DFT results

Bi1 Ir1 Te1 [P2_13] by r2SCAN+SOC => calculated smallest direct gap 0.891 eV
F6 K1 Sb1 [Fm-3m], (001) slab, slab thickness = 4.5 Å by DFT (PBEsol) => calculated smallest direct gap 5.465 eV